a regular As-As bond with added H and F near the interface of Al2O3 on As-terminated In0.5Ga0.5As(001), 1.2 Å into the In0.5Ga0.5As from interface 1, the upper As-terminated (001) face of In0.5Ga0.5As against Al2O3 by DFT (r2SCAN) (remark: one site in one model; one charge is only metastable; includes a wider rearrangement of the stack; the same calculation in HSE06 missed its lab check) => defect transition level (+1/0) above E_V of In0.5Ga0.5As -1.53 eV, defect transition level (0/-2) above E_V of In0.5Ga0.5As 0.97 eV